First-principles data

monoclinic InGa$_{5}$P$_{3}$Sb$_{3}$ (Cm, #8) by SevenNet-l3i5 (machine-learned potential) => bulk modulus 52 GPa
AlHfN2F (P-6m2), (11-20) surface, 10.0 Å film by PBE0@PBE => computed band gap 2.34 eV
tetragonal AuCl (gold(I) chloride) (I4$_{1}$/amd, #141) by PET-MAD-S 1.6+D3(BJ) (machine-learned potential) => volume 24.3 Å³/atom
CuPt-ordered In$_{2}$PAs(11-20) slab, d$_{slab}$ = 8.5 Å by DFT (PBE) => computed band gap 1.09 eV
rock-salt lead selenide(0 0 1) slab, d$_{slab}$ = 9.1 Å by DFT (PBEsol) => ionization potential 4.46 eV
tetragonal Mn$_{2}$CoPd (P4/mmm, #123) by DFT (PBEsol) => volume 12.8 Å³/atom
tetragonal YZnAsO(1 0 0) slab (P4/nmm, #129), d$_{slab}$ = 4.0 Å by DFT (PBE) => electron affinity 3.21 eV
monoclinic PdTeSe(0 1 0) slab (C2/m, #12), d$_{slab}$ = 7.9 Å by PET-OMat-S (machine-learned potential) => surface energy 0.64 J/m2
hexagonal NbSSe (P6$_{3}$mc, #186), ultrathin sheet, 2 layers thick by MS2 => density of states within about 0.2 eV of the Fermi level 0.862 states/eV per atom
monoclinic Sc$_{3}$In$_{2}$N$_{5}$ (C2/m, #12), substitutional Ti on the Sc site (site 1 of 2), 1 out of 9 by hybrid DFT (HSE06) => computed widest gap near the Fermi level 1.517 eV, computed gap between filled and empty levels 0.528 eV, net spin moment of the cell 1 μB, largest spin moment on one atom 0.795 μB
tetragonal Ti$_{2}$TaNbRu$_{4}$ (P4/mmm, #123) by PET-MAD-S 1.6 (machine-learned potential) => bulk modulus 163 GPa
rhombohedral SnBiSbTe$_{4}$ (R3m, #160), ultrathin sheet, 1L nanosheet by rVV10 => cleavage energy 0.43 J/m2
SiAs (silicon arsenide), ultrathin sheet by DFT (PBE) => ionization potential 5.41 eV
Sb3GaSe4Te2 (Cm), sheet, 2 layers by r2SCAN+D4 (remark: doubtful) => ionization potential 4.40 eV
monoclinic InAl$_{4}$Sb$_{5}$ (Cm, #8), substitutional S on the Sb site (site 2 of 5), 1 out of 15 by DFT (PBEsol) (remark: doubtful) => substitution energy -0.15 eV
AuCuSn2, (10-10) film, about 8 Å thick, with Sb for the outermost Sn by PW91 => work function 4.85 eV
monoclinic SnSi$_{7}$C$_{8}$ (Pm, #6), substitutional N on the C site (site 2 of 8), 6.25% N-doped by LAK => computed widest gap near the Fermi level 2.155 eV, computed gap between filled and empty levels 0.000 eV
cubic K$_{2}$TaNbO$_{6}$ (Fm-3m, #225), substitutional Hg on the K site, 1 out of 6 by DFT (PBE) => computed gap between filled and empty levels 0.000 eV
WN (P63mc), (10-10) surface, 10.0 Å film by DFT (r2SCAN) => density of states within about 0.4 eV of the Fermi level 0.565 states/eV per atom
trigonal SnGe$_{2}$ (P3m1, #156), neutral missing Ge atom (next to 4 Ge), 24-atom simulation cell, Ge-rich chemical potentials by SCAN (remark: doubtful: it includes the strain energy of another functional's geometry) => formation energy 1.98 eV
ZrNBr (zirconium nitride bromide), substitutional C on the N site in a sheet, 1 out of 8 by WC => work function 6.41 eV
rhombohedral In$_{2}$Al$_{3}$AsSb$_{4}$ (R3m, #160) by MACE-MPA-0 (machine-learned potential) (remark: without LO-TO splitting) => highest zone-center phonon 293 cm-1
orthorhombic SiGe(0 1 0) slab (Imm2, #44), 5.9 Å film with H-terminated surfaces by HSE06@PBE => computed smallest direct gap 2.101 eV
tetragonal CoNiSi$_{4}$ (P4/mmm, #123) by WC => density of states within about 0.2 eV of the Fermi level 0.185 states/eV per atom